Computed values

Calculations on Na4SnO4 (P-1) with r2SCAN+rVV10 yield a formation energy of -1.74 eV per atom.

Calculations on tetragonal Ag6Zn7 (I4/mmm, tetragonal) with DFT (PBEsol) yield a formation energy of -0.06 eV per atom.

With r2SCAN meta-GGA, we obtain for tetragonal Sc2Mg3Ag3 (P4/mmm, tetragonal) a formation energy of -0.18 eV per atom.

Calculations on In2GeTe (I-42d) with r2SCAN+rVV10 yield a formation energy of -0.21 eV per atom.

With r2SCAN+rVV10, we obtain for orthorhombic BaSbO2Cl (Cmcm, orthorhombic) a formation energy of -2.39 eV per atom.

With r2SCAN meta-GGA, we obtain for chalcopyrite BeSnAs2 (I-42d, tetragonal) a formation energy of -0.25 eV per atom.

Calculations on trigonal LiMgAlH6 (P321, trigonal) with r2SCAN+rVV10 yield a formation energy of -0.26 eV per atom. As measured, it has a formation enthalpy of -186.4 kJ/mol.

Calculations on NiAs-type MnSb (P63/mmc, hexagonal) with r2SCAN meta-GGA yield a formation energy of -0.23 eV per atom. As measured, MnSb (P63/mmc) has a formation enthalpy of -27.2 kJ/mol, or -0.141 eV/atom (hexagonal, 298 K).

Calculations on hexagonal La2Ni3Ga (P63/mmc, hexagonal) with r2SCAN meta-GGA yield a formation energy of -0.39 eV per atom.

With r2SCAN meta-GGA, we obtain for monoclinic Co3Ni5 (P2/m, monoclinic) a formation energy of 0.00 eV per atom.

With r2SCAN meta-GGA, we obtain for Tm3Al5O12 garnet a formation energy of -3.62 eV per atom.

With HSEsol, we obtain for monoclinic Ba2ZnO2Cl2 (C2/m, monoclinic) a formation energy of -2.44 eV per atom.

With r2SCAN meta-GGA, we obtain for orthorhombic La3Sn4 (Cmcm, orthorhombic) a formation energy of -0.86 eV per atom.

Calculations on tetragonal YCuAs2 (P4/nmm, tetragonal) with optB86b-vdW yield a formation energy of -0.87 eV per atom.

With r2SCANh, we obtain for monoclinic BaWO4 (P21/c, monoclinic) a formation energy of -2.82 eV per atom. In the lab, BaWO4 (I41/a) shows a formation enthalpy of -407 kcal/mol (298 K).

Calculations on Ca4Au3Sb (Im-3m) with r2SCAN+rVV10 yield a formation energy of -0.89 eV per atom.